DFT results

When Ba2InNpS6 (space group P21/c) is calculated with r²SCAN, the mean atomic volume is 26.4 Å³/atom.
We ran HSE06 on YbYHf₂Si₈C₃N₁₁ (space group P1) and found that its computed direct band gap is 2.42 eV.
When Mn₅Fe₃Si₁₆ (space group Cm) is calculated with r²SCAN, the bulk modulus B0 is 170 GPa.
We ran HSE06 with spin-orbit coupling where it matters, averaged at 300 K on CaCd₂P₂ (space group P3̄m1) and found that its avg. mh* at the HSE06 level is 0.57 m₀.
When the (101) surface plane of Tm₃S₄ (space group C2/m) is calculated with r²SCAN, the work function Φ is 2.88 eV.
We ran r²SCAN on LiCo₃Ni₄Si₁₄ (space group R3) and found that its bulk modulus B0 is 175 GPa.
We ran r2SCAN, static, by perturbation theory on Na₂CuAsS₄ (space group I4̄) and found that its powder average of the second-order non-linear coefficient d at zero frequency is 71.87 pm/V and its static SHG d_max (parallel polarizations) is 98.19 pm/V.
When SiC (space group Pnnm) is calculated with DD-RSH-CAM, the computed band gap is 3.52 eV. Measurements on SiC (6H, P63mc) find a band gap of 2.86 eV (300 K).
When the (221) surface of Ba2PbTiO6 (space group P4mm) is calculated with r²SCAN (remark: may be polar), the surface energy per unit area is 1.12 J m-2.
We ran r2SCAN+rVV10 on Ga2Te5 (space group Pnnm) and found that its lattice thermal conductivity along the a axis at 300 K from the Boltzmann transport equation with r2SCAN is 2.13 W/m-K, its phonon thermal conductivity along b at 300 K from r²SCAN Boltzmann transport calculations is 1.60 W/m-K, its lattice thermal conductivity κL in the c direction at 300 K from the phonon BTE with the r2SCAN functional is 4.91 W/m-K, its r2SCAN BTE mean free path Λ50 at 50% thermal conductivity accumulation at 300 K is 24.2 nm, its isotope-pure κph at T = 300 K, averaged over directions (BTE, r2SCAN) is 2.92 W/m-K and its r2SCAN BTE 4ph share of heat-carrying phonon scattering at T = 300 K is 7.9 %.
We ran PBEsol on rock-salt HfC (space group Fm3̄m) and found that its electrical resistivity due to phonon scattering at 300 K along the least resistive direction is 13.35 uOhm cm, its ratio of the resistivity along the least conductive direction to that along the most conductive is 1.00, its phonon-limited electrical resistivity at 77 K from the Ziman formula is 1.00 uOhm cm, its temperature coefficient of resistivity (TCR) due to electron-phonon scattering at 300 K is 0.513 % per K, its Drude relaxation time at 300 K is 29.1 fs and its ħω_p (PBEsol) is 3.55 eV.
When BeGeO3 (space group Aem2) is calculated with r²SCAN, the ρ_calc is 3.76 g/cm^3, the ΔE vs. competing phases is 55 meV/atom and the energy of cohesion is 5.48 eV atom⁻¹.